DFT results

At the r2SCAN level, Fe3Co3Pd2PtNi3 [Pm] (remark: doubtful: it includes the strain energy of another functional's geometry) shows an energy of mixing from FeCoPtNi and FeCoPdNi in the Pm structure of 19.73 meV/atom.